Calculated properties

Formula	Case	Theory	Remark	log₁₀ of the rate coefficient in cm³ molecule⁻¹ s⁻¹ at 100 °C in the high-pressure limit	log₁₀ of the rate coefficient in cm³ molecule⁻¹ s⁻¹ at 200 °C in the high-pressure limit	log₁₀ of the rate coefficient in cm³ molecule⁻¹ s⁻¹ at 300 °C in the high-pressure limit	log₁₀ of the rate coefficient in cm³ molecule⁻¹ s⁻¹ at 400 °C in the high-pressure limit
gas-phase reaction MoOF4 + Si(NH2)(OSiH3)3 → MoO(NHSi(OSiH3)3)F3 + HF	second reactant: a molecular model of an amino group on oxide; surface modeled: silicon oxynitride	transition-state theory with Eckart tunneling on ωB97M-V//ωB97X-D3(BJ)	not checked against measurements	-19.1	-18.4	-18.0	-17.6
gas-phase reaction RuO4 + Si(OH)(CH3)(OSiH3)2 → RuO3(OSi(CH3)(OSiH3)2)(OH)	second reactant: a molecular model of a silanol beside a methyl; surface modeled: a low-k organosilicate	transition-state theory with Eckart tunneling on ωB97M-V//ωB97X-D3(BJ)	not checked against measurements	-31.6	-28.2	-25.9	-24.3
gas-phase ligand exchange MoH2Cp2 + SiH2Cl2 → MoHCp2Cl + SiH3Cl	-	transition-state theory with Eckart tunneling on ωB97M-V//ωB97X-D3(BJ)	not checked against measurements	-33.0	-29.1	-26.5	-24.7
gas-phase silylation Al(CH3CH(CH3)O)(CH3)2 + Si2H6 → Al(SiH3)(CH3)2 + SiH3OCH(CH3)2	-	transition-state theory with Eckart tunneling on PBE0-D3(BJ)//ωB97X-D3(BJ)	not checked against measurements	-20.9	-19.8	-19.1	-18.6
the gas-phase reaction Si(CH3)3(OCH3) + Si(OOH)(OSiH3)3 → Si(CH3)3(OOSi(OSiH3)3) + CH3OH	second reactant: a molecular model of a hydroperoxide; surface modeled: silica	transition-state theory with Eckart tunneling on PW6B95-D3(BJ)//ωB97X-D3(BJ)	not checked against measurements	-29.4	-27.0	-25.3	-24.2
gas-phase reaction between SnCl4 and atomic H yielding SnCl3 and HCl by abstraction	-	transition-state theory with Eckart tunneling on CCSD(T)//ωB97X-D3(BJ)	this method's rates of abstraction were about tenfold off measurements; its basis overbinds saddles with such heavy atoms, so the barrier is probably too low	-14.8	-13.8	-13.1	-12.6
exchange reaction BCl3(g) + SiH2I2(g) → BCl2I(g) + SiH2ClI(g)	-	transition-state theory with Eckart tunneling on r²SCAN-D4//ωB97X-D3(BJ)	not checked against measurements	-31.9	-28.3	-25.9	-24.2
gas-phase oxidative addition of CH3CH2I to Ru(CO)4 to form Ru(C2H5)I(CO)4	-	transition-state theory with Eckart tunneling on ωB97M-V//ωB97X-D3(BJ)	this method missed its lab check on rates; may be far slower at low pressure; backside and radical paths weren't searched	-24.0	-22.2	-21.0	-20.1
gas-phase abstraction Ir(acac)(cod) + OH → Ir(cyclo[CH2CH2CHCHCH2CHCHCH])(acac) + H2O	acac: acetylacetonate, cod: 1,5-cyclooctadiene	transition-state theory with Eckart tunneling on PBE0-D3(BJ)//ωB97X-D3(BJ)	not checked against measurements; overstated, as the saddle lies below the reactants	-9.5	-10.1	-10.5	-10.8
addition MoOF4(g) + N2H4(g) → Mo(NH2NH)(OH)F4(g)	-	transition-state theory with Eckart tunneling on ωB97M-V//ωB97X-D3(BJ)	not checked against measurements; may be far slower at low pressure	-23.9	-22.2	-21.0	-20.1
gas-phase reaction MoOCl4 + SiF(OSiH3)3 → MoOCl3F + SiCl(OSiH3)3	second reactant: a molecular model of a fluoride; surface modeled: silica	transition-state theory with Eckart tunneling on r²SCAN-D4//ωB97X-D3(BJ)	not checked against measurements	-28.4	-25.8	-24.0	-22.8
gas-phase insertion pathway from SiH3N(CH3)2 + SiF2 to CH3N(CH3)SiH2SiHF2	-	transition-state theory with Eckart tunneling on ωB97M-V//ωB97X-D3(BJ)	this method missed its lab check on rates; may be far slower at low pressure	-26.1	-23.7	-22.2	-21.1